Simulation summary

ordered Mg$_{0.5}$Zn$_{0.5}$Se (P-4m2, No. 115), Cr interstitial defect, an ordered alloy by r2SCAN+rVV10 (remark: a lower state may be missing) → local moment on the Cr atom (charge +1, in its PAW sphere) 3.69 μB, local moment on the Cr atom (charge 0, in its PAW sphere) 3.45 μB